With PBE+D3(BJ), we obtain for 1T-vanadium ditelluride (P$\bar{3}$m1) (+1% uniaxial strain along [0001]) a DOS near E$_F$ (about ±0.2 eV) of 0.664 states/eV per atom, a mean magnitude of the group velocity on the Fermi surface of 3.274 10⁵ m/s, a spin polarization near the Fermi level of 2.70 %, a largest on-site spin moment of 0.733 Bohr magnetons, an E$_{strain}$ of 0.256 meV atom⁻¹ and a uniaxial stress (tension positive) of 0.406 GPa.

Calculations on tetragonal Mo$_4$FeCoB$_4$ (P4/m) with revPBE yield a DOS near E$_F$ (about ±0.2 eV) of 0.556 states/eV per atom, a spin polarization near the Fermi level of -13.62 % and a largest on-site spin moment of 1.902 Bohr magnetons.

Calculations on trigonal strontium plumbate (P3m1) with SCAN (remark: doubtful) yield a DOS near E$_F$ (about ±0.2 eV) of 0.051 states/eV per atom.

With PBEsol, we obtain for rhombohedral CoMn (R$\bar{3}$m) (remark: doubtful) a DOS near E$_F$ (about ±0.2 eV) of 1.625 states/eV per atom, a spin polarization near the Fermi level of -4.94 % and a largest on-site spin moment of 0.289 Bohr magnetons.

Calculations on orthorhombic NiCuZn$_2$ (Pmmm) (+2.4% biaxial strain in the (010) plane) with vdW-DF-cx yield a DOS near E$_F$ (about ±0.2 eV) of 0.392 states/eV per atom, a mean magnitude of the group velocity on the Fermi surface of 6.848 10⁵ m/s, an E$_{strain}$ of -0.783 meV atom⁻¹ and an avg. in-plane stress (+ = tension) of -0.440 GPa.

Calculations on GeAl2Te4 (R-3m) with rev-vdW-DF2 yield a DOS near E$_F$ (about ±0.2 eV) of 0.487 states/eV per atom.

With PBE, we obtain for tetragonal NbTiCoSi$_2$ (I$\bar{4}$m2) a DOS near E$_F$ (about ±0.2 eV) of 0.980 states/eV per atom, a spin polarization near the Fermi level of 8.12 % and a largest on-site spin moment of 0.874 Bohr magnetons.

Calculations on hexagonal dicobalt silicide (P6$_3$/mmc) with r2SCAN yield a DOS near E$_F$ (about ±0.2 eV) of 0.733 states/eV per atom.

Calculations on hexagonal TaWSe$_4$ (P$\bar{6}$m2) with r2SCAN yield a DOS near E$_F$ (about ±0.2 eV) of 0.423 states/eV per atom.

With PBEsol, we obtain for orthorhombic CoAgSi$_2$ (Pmn2$_1$) a DOS near E$_F$ (about ±0.2 eV) of 0.387 states/eV per atom.

Calculations on hexagonal TiMoTe$_4$ (P$\bar{6}$m2) (+1.5% shear strain between [1-100] and [11-20]) with LDA yield a DOS near E$_F$ (about ±0.2 eV) of 0.364 states/eV per atom.

Calculations on hexagonal bismuth phosphide (P$\bar{6}$m2) with PBEsol yield a DOS near E$_F$ (about ±0.2 eV) of 0.477 states/eV per atom and a total-energy difference E − E_R3m of 178.8 meV atom⁻¹.

With PBEsol, we obtain for Ta2Nb2WP5 (R-3m) a DOS near E$_F$ (about ±0.2 eV) of 0.724 states/eV per atom.

With PBEsol, we obtain for orthorhombic WMoGeSi$_3$ (Amm2) (+3% uniaxial strain along [100]) (remark: doubtful) a DOS near E$_F$ (about ±0.2 eV) of 0.111 states/eV per atom.

Calculations on trigonal B$_2$NAs (P$\bar{3}$m1) with r2SCAN yield a DOS near E$_F$ (about ±0.2 eV) of 0.248 states/eV per atom and a mean magnitude of the group velocity on the Fermi surface of 9.321 10⁵ m/s.

With LDA, we obtain for monoclinic Hf$_2$Ti$_2$NbN$_5$ (Cm) a DOS near E$_F$ (about ±0.2 eV) of 0.305 states/eV per atom.

With revTPSS, we obtain for cubic TaGe (F$\bar{4}$3m) a DOS near E$_F$ (about ±0.2 eV) of 0.777 states/eV per atom and a mean magnitude of the group velocity on the Fermi surface of 4.025 10⁵ m/s.

With rev-vdW-DF2, we obtain for Al4C2Ge (R3m) a DOS near E$_F$ (about ±0.2 eV) of 0.260 states/eV per atom.

With LDA, we obtain for hexagonal Au$_2$AgSn (P$\bar{6}$m2) (+1% biaxial strain in the (0001) plane) a DOS near E$_F$ (about ±0.2 eV) of 0.477 states/eV per atom, an E$_{strain}$ of 0.499 meV atom⁻¹ and an avg. in-plane stress (+ = tension) of 0.158 GPa.

Calculations on monoclinic SnGe$_3$ (C2/m) with LDA (remark: doubtful) yield a DOS near E$_F$ (about ±0.2 eV) of 0.059 states/eV per atom.

Calculations on trigonal NbAlN$_2$ (P3m1) with LDA yield a DOS near E$_F$ (about ±0.2 eV) of 0.439 states/eV per atom and a mean magnitude of the group velocity on the Fermi surface of 3.048 10⁵ m/s.

Calculations on hexagonal tantalum carbide (P6$_3$/mmc) with PBEsol yield a DOS near E$_F$ (about ±0.2 eV) of 0.438 states/eV per atom.

Experimentally, MnPtSb (F-43m) has an ordered moment of 4.02 μB (half-Heusler, for Mn, spin moment only, XMCD sum rules). With PBE, we obtain for half-Heusler MnPtSb a DOS near E$_F$ (about ±0.2 eV) of 0.306 states/eV per atom, a mean magnitude of the group velocity on the Fermi surface of 7.041 10⁵ m/s, a spin polarization near the Fermi level of 65.21 %, a largest on-site spin moment of 3.873 Bohr magnetons, an isotropically averaged Drude plasma energy of 4.655 eV and a product of resistivity and electron mean free path, averaged over directions of 17.57 10⁻¹⁶ Ω m².

With PBE, we obtain for orthorhombic Ta$_3$NbC$_4$ (Pmm2) a DOS near E$_F$ (about ±0.2 eV) of 0.845 states/eV per atom.